crystal & symmetry & system & theory & remark & result & measured \\
\hline
V6Mo & - & (100) film, about 9 Å thick ({332} on the underlying cubic axes), with Nb for the outermost V & DFT-PBEsol & - & ⟨dNN⟩ 2.518 angstrom; vertical distance between the top and bottom atoms 8.036 angstrom; nearest-neighbour separation between a substitutional atom and the host film 2.512 angstrom & - \\
ZrGaSe (zirconium gallium selenide) & P4/nmm & neutral Ga antisite on the Zr site (Ga_Zr), cell size N_atoms = 24 & DFT (LDA) & - & mean density of states in a window of roughly ±0.4 eV centred on EF 0.492 states/eV per atom & - \\
YCo2Ge2 (yttrium cobalt germanide) & P4/nmm & - & DFT (LDA) & doubtful: it includes the strain energy of another functional's geometry & E_f -0.68 eV/atom & - \\
Fe2Co3Ga intermetallic & P2/m & - & DFT-r2SCAN & - & volume per atom 11.5 Å³ per atom & - \\
CrMn2Ni intermetallic & P4/mmm & (110) surface, film thickness 6.1 Å & PET-OMat-S (machine-learned potential) & - & surface formation energy 2.02 J/m^2 & - \\
AgCu19 & P-1 & neutral Cu vacancy (site 3 of 10), 40-atom cell, Ag-rich & DFT-r2SCAN & - & energy of formation 1.20 eV & - \\
Fe5Co2Ni & I4/mmm & - & DFT-PBEsol & - & mean density of states in a window of roughly ±0.4 eV centred on EF 0.890 states/eV per atom; degree of spin polarisation around EF -53.07 %; maximum spin magnetic moment on a single atom 2.697 μ_B & - \\
Ti2VGe6 (titanium vanadium germanide) & C222 & neutral vacancy on the Ti sublattice (v_Ti), 36-atom cell, chemical potentials of the pure elements & MACE-MPA-0 (machine-learned potential) & - & energy of formation 2.47 eV & - \\
BaSrMnO4 (barium strontium manganese oxide) & I4mm & La at the Sr position (La_Sr), 1/4 substitution & DFT-HSE06 & doubtful: it includes the strain energy of another functional's geometry & substitution energy -2.43 eV & - \\
SrAg2Zn2 intermetallic & P4/nmm & - & PET-OMat-S (machine-learned potential) & - & arithmetic mean of the Voigt and Reuss shear moduli 10.75 GPa; polycrystalline Young's modulus (Hill) 30.06 GPa; single-crystal elastic constant C11 64.87 GPa; single-crystal elastic constant C12 34.29 GPa; single-crystal elastic constant C13 46.30 GPa; single-crystal elastic constant C33 60.89 GPa & - \\
barium tungstate & C2/c & - & DFT-HSE06 & - & lattice parameter a 5.655 angstrom; cell parameter along the c axis 12.73 angstrom & - \\
BaV2CoO8 (barium vanadium cobalt oxide) & P-3 & (10-10) surface, film thickness 8.9 Å & DFT (LDA) & - & maximum spin magnetic moment on a single atom 1.825 μ_B & - \\
rubidium hexafluororuthenate(V) & R-3m & (11-20) surface, film thickness 7.8 Å & DFT-r2SCAN & - & valence band maximum below the vacuum level 8.53 eV & - \\
RhNi3Si2 & Pmc21 & (010) surface, 20.7 Å film & DFT-PBEsol & - & workfunction 4.73 eV & - \\
Mg3CdAsSe2I & P1 & - & DFT-PBEsol & - & ΔH_mix relative to Cd4AsSe2I (I-4) and Mg4AsSe2I (I-4) -3.471 meV/atom & - \\
NaTl2CrCl6 (sodium thallium chromium chloride) & P-3m1 & (10-10) surface, film thickness 6.0 Å & r2SCAN+SOC & - & conduction band minimum below the vacuum level 4.11 eV & - \\
RbHI2 & I4/mcm & - & DFT-r2SCAN & - & average electron effective mass 0.73 m_e & - \\
Y5Bi4S (yttrium bismuth sulfide) & I4/m & (110) surface, film thickness 20.4 Å & HSEsol & - & mean density of states in a window of roughly ±0.2 eV centred on EF 0.252 states/eV per atom & - \\
scheelite-type neodymium arsenate (001) & - & film thickness 5.7 Å & r2SCAN+SOC & - & maximum spin magnetic moment on a single atom 2.666 μ_B; maximum absolute site-resolved orbital moment m_orb 0.601 μ_B & - \\
YAu2GaAl & P4/nmm & neutral Ga vacancy, 30-atom cell, from the pure elements & r2SCAN-L & doubtful: it includes the strain energy of another functional's geometry & energy of formation 1.05 eV & - \\
rutile-type ruthenium(IV) oxide & - & erbium at the ruthenium position, 1 in 8 & r2SCAN-L & doubtful: the cells may be in different spin or electronic states, so their differences needn't come from the stated change & mean density of states in a window of roughly ±0.4 eV centred on EF 0.536 states/eV per atom; degree of spin polarisation around EF -9.95 %; cell spin magnetic moment 1.535 μ_B & - \\
V2Se (vanadium selenide) & P4/nmm & - & r2SCAN+D3(BJ) & - & lattice parameter a 3.127 angstrom; cell parameter along the c axis 9.481 angstrom; density 6.478 g/cm^3; ⟨dNN⟩ 2.533 angstrom; average interlayer distance d 9.482 angstrom & - \\
ScAgP2Se6 & - & S at the Se position (S_Se) in a sheet, 1/18 substitution & DFT-HSE06 & - & computed largest gap near EF 2.707 eV; computed HOMO-LUMO gap 2.707 eV & - \\
scandium(III) selenide & R-3m & - & SevenNet-0+D3(BJ) (machine-learned potential) & without LO-TO splitting & maximum zone-center phonon frequency (no LO-TO splitting) 273 cm⁻¹ & - \\
chalcopyrite copper aluminum disulfide & - & Pb at the Al position (Pb_Al), 1/8 substitution & DFT-HSE06 & doubtful: it includes the strain energy of another functional's geometry & substitution energy 3.60 eV & - \\
B20 iron monosilicide (001) & - & film thickness 4.4 Å & DFT-PBEsol & - & net magnetization 0.74 μ_B/atom & - \\
indium antimonide (101) & P42/mnm & film thickness 12.0 Å & PBEsol+D3(BJ) & - & valence band maximum below the vacuum level 4.72 eV & InSb (F-43m): ionisation energy = 4.8 eV (photoemission threshold) \\
Zr2TiGeO8 & C222 & vanadium at the Ti position, 1/4 substitution & DD-r2SCANH & doubtful & computed largest gap near EF 4.304 eV & - \\
La2Pt8P (lanthanum platinum phosphide) & Cm & neutral vacancy on the Pt sublattice (V_Pt) (site 1 of 5), cell size N_atoms = 33 & DFT-HSE06 & - & mean density of states in a window of roughly ±0.4 eV centred on EF 0.351 states/eV per atom & - \\
CuAlSeTe & I212121 & Bi at the Se position (Bi_Se), 1/8 substitution & DFT-PBEsol & - & computed largest gap near EF 0.451 eV; computed HOMO-LUMO gap 0.000 eV & - \\
Ru3Ge (ruthenium germanide) & P63/mmc & - & MS-B86bl & doubtful: the average over energy may be far from the value at the Fermi level itself, and can even change the other way & mean density of states in a window of roughly ±0.4 eV centred on EF 1.270 states/eV per atom & - \\
Zr6Ru5Pd & Immm & (001) surface, 6.9 Å film & HISS & - & workfunction 4.29 eV & - \\